| crystal | space group | theory | range-separation parameter μ [Å⁻¹] |
|---|---|---|---|
| AlVO4 | Cmm2, #35 | a fit to the RPA's screening (on r²SCAN's bands) | 1.45 |